* tungsten molybdenum chromium nitride W2Mo5CrN8 (space group Pm), -2% uniaxial strain along [010]: PBEsol density of states within about 0.4 eV of the Fermi energy 0.430 states/eV per atom, strain energy E_s 7.091 meV/atom, uniaxial stress σ (positive in tension) -12.00 GPa
* PdSe2 (space group Pa-3): r2SCAN+SOC density of states within about 0.4 eV of the Fermi energy 0.539 states/eV per atom
* Ca4PVS8 (space group C2/m): PBE density of states within about 0.4 eV of the Fermi energy 0.364 states/eV per atom, spin polarisation near the Fermi level 37.70 %, largest local spin magnetic moment μ_spin 0.568 μB
* Pb6Si5C (space group P3m1), on the lattice of Sn6Si5C: LDA density of states within about 0.4 eV of the Fermi energy 0.418 states/eV per atom
* intermetallic Mo2CuNiAl8 (space group P4/mmm), -3.6% biaxial strain in the (100) plane: PBEsol density of states within about 0.4 eV of the Fermi energy 0.214 states/eV per atom, strain energy E_s 30.62 meV/atom, average in-plane stress (tensile positive) -8.024 GPa
* titanium tantalum aluminum carbide Ti5TaAl2C4 (space group P3m1), +2.4% biaxial strain in the (0001) plane: PBE density of states within about 0.4 eV of the Fermi energy 0.322 states/eV per atom
* TaSiC2 (space group P3m1): PBE density of states within about 0.4 eV of the Fermi energy 0.333 states/eV per atom
* W3ReSe8 (space group P-6m2), +1.6% uniaxial strain along [11-20]: LDA density of states within about 0.4 eV of the Fermi energy 0.256 states/eV per atom, largest local spin magnetic moment μ_spin 0.000 μB
* calcium silicide Ca5Si3 (space group I4/mcm): LDA (remark: doubtful) density of states within about 0.4 eV of the Fermi energy 0.427 states/eV per atom
* intermetallic TaNbW2 (space group C2/m), C2/m order with 67% unlike pairs: SCAN density of states within about 0.4 eV of the Fermi energy 0.633 states/eV per atom
* W2GeSiO8 (space group Pmmm), +2.25% shear strain between [001] and [100]: r2SCAN density of states within about 0.4 eV of the Fermi energy 0.307 states/eV per atom
* Th2P2SeS (space group P21/m), at 3 GPa: SCAN density of states within about 0.4 eV of the Fermi energy 0.234 states/eV per atom
* TiSn3S8 (space group Cmmm), at 1.5 GPa: rev-vdW-DF2 density of states within about 0.4 eV of the Fermi energy 0.387 states/eV per atom
* hafnium zirconium titanium silicide HfZr2TiSi4 (space group Pm), -3% biaxial strain in the (001) plane: PBEsol (remark: doubtful: the average over energy may be far from the value at the Fermi level itself, and can even change the other way) density of states within about 0.4 eV of the Fermi energy 0.331 states/eV per atom
* Pd2Ge (space group Pnma): PBEsol density of states within about 0.4 eV of the Fermi energy 0.223 states/eV per atom
* tantalum vanadium silicide Ta2V3Si (space group P63/mmc): PBE density of states within about 0.4 eV of the Fermi energy 1.031 states/eV per atom
* VW3Ge4Si4 (space group Imm2): RPBE density of states within about 0.4 eV of the Fermi energy 0.287 states/eV per atom
* W3ReS4Se4 (space group P3m1): rev-vdW-DF2 density of states within about 0.4 eV of the Fermi energy 0.244 states/eV per atom
* molybdenum rhenium sulfide Mo3ReS8 (space group Imm2), -0.75% uniaxial strain along [100]: GFN1-xTB (tight binding) (remark: doubtful: it relaxed to a cell whose proportions differ from the given one's by over 8%) density of states within about 0.4 eV of the Fermi energy 0.232 states/eV per atom, strain energy E_s 0.315 meV/atom, uniaxial stress σ (positive in tension) -0.823 GPa
* molybdenum niobium titanium oxide MoNbTi2O8 (space group C2/m), -2% biaxial strain in the (010) plane: PBEsol density of states within about 0.4 eV of the Fermi energy 0.433 states/eV per atom, spin polarisation near the Fermi level 22.88 %, largest local spin magnetic moment μ_spin 1.347 μB, strain energy E_s 10.37 meV/atom, average in-plane stress (tensile positive) -7.316 GPa
* titanium tin selenide TiSn3Se8 (space group P2/m): vdW-DF2 (remark: doubtful: it relaxed to a cell whose proportions differ from the given one's by over 8%) density of states within about 0.4 eV of the Fermi energy 0.607 states/eV per atom
* tantalum niobium chromium carbide Ta4NbCr3C4 (space group Pm), +1.8% shear strain between [001] and [010]: r2SCAN density of states within about 0.4 eV of the Fermi energy 0.534 states/eV per atom, strain energy E_s 2.064 meV/atom, shear component of the stress tensor 2.979 GPa
* Hg6Sn2Se7Te (space group Pm): r2SCAN density of states within about 0.4 eV of the Fermi energy 0.232 states/eV per atom
* Si2CGe (space group Cm), +1% uniaxial strain along [100]: LDA density of states within about 0.4 eV of the Fermi energy 0.181 states/eV per atom
* CuHgS2 (space group P-6m2): r2SCAN+D3(BJ) density of states within about 0.4 eV of the Fermi energy 0.249 states/eV per atom
* Ta2NbCN2 (space group Cm): PW91 density of states within about 0.4 eV of the Fermi energy 0.238 states/eV per atom
* intermetallic KEuPd5Zn5 (space group Cmm2): revPBE+U (remark: doubtful) density of states within about 0.4 eV of the Fermi energy 0.375 states/eV per atom, spin polarisation near the Fermi level 2.04 %
* orthorhombic dinickel germanide, +2.25% shear strain between [010] and [001]: PBE (remark: doubtful: the average over energy may be far from the value at the Fermi level itself, and can even change the other way) density of states within about 0.4 eV of the Fermi energy 0.490 states/eV per atom
* MoAl2 (space group I41/amd), +2% biaxial strain in the (001) plane, other dimensions held: PBE density of states within about 0.4 eV of the Fermi energy 0.820 states/eV per atom, strain energy E_s 11.18 meV/atom, average in-plane stress (tensile positive) 5.673 GPa
* Hf4Ti3N7 (space group C2/m), +2% uniaxial strain along [010]: SCAN density of states within about 0.4 eV of the Fermi energy 0.376 states/eV per atom
* barium zirconium niobium oxide Ba3ZrNb2O9 (space group P-3m1): r2SCAN density of states within about 0.4 eV of the Fermi energy 0.236 states/eV per atom
* HfTi2Nb3C5N (space group Cm), +6.75% shear strain between [001] and [010]: PBE density of states within about 0.4 eV of the Fermi energy 0.300 states/eV per atom, strain energy E_s 34.76 meV/atom, shear component of the stress tensor 15.11 GPa